Simulation summary

Si(100)-(2×1), with one NH2 and one H on each dimer, and every NH2 on the same side of the row, band of the antisymmetric Mo-O stretch of O bonded to Mo (one mode per cell) at the reacting site after the step N-H* + MoO2Cl2 → N-MoO2Cl* + HCl, 1.2 nm² cell
functional: rev-vdW-DF2
remark: not checked against measurements; the product may have lower forms
integrated IR absorption intensity per cell, polarised along the surface normal: 31 km/mol

OH-terminated α-cristobalite SiO₂(101) with 4.9 single Si-OH groups per nm², band of the Hf-Cl stretch of Cl bonded to Hf (one mode per cell) at the reacting site after the step O-HfCl3* + H2O → O-HfCl2(OH)* + HCl (earlier: HfCl4 binds at O-H and loses Cl as HCl), 1.6 nm² cell
functional: PBEsol
remark: not checked against measurements; the product may have lower forms; less sure, as it couples to atoms that were held; rough, from few k-points
sum of the two in-plane components of the infrared intensity per cell: 15 km/mol

Ge(100)-(2×1), with one OH and one H on each dimer, and every OH on the same side of the row, band of the antisymmetric deformation of CH3 bonded to C (mixed with the scissor of CH2 bonded to C and N; 6 modes per cell) at the reacting site after the step O-H* + Hf(NEtMe)4 → O-Hf(NEtMe)3* + HNEtMe, 1.3 nm² cell
functional: PBEsol
remark: not checked against measurements; the product may have lower forms
integrated IR absorption intensity per cell, polarised along the surface normal: 12 km/mol

hydroxyl-covered (0001) face of alpha-Al₂O₃ with 15.3 bridged OH groups/nm², band of the O-H stretch of OH bonded to two Al (the lower in wavenumber of 2 such; one mode per cell) at the reacting site before the step O-H* + SiCl4 → O-SiCl3* + HCl, 1.4 nm² cell
functional: PBEsol
remark: not checked against measurements
integrated IR absorption intensity per cell, polarised along the surface normal: 6.8 km/mol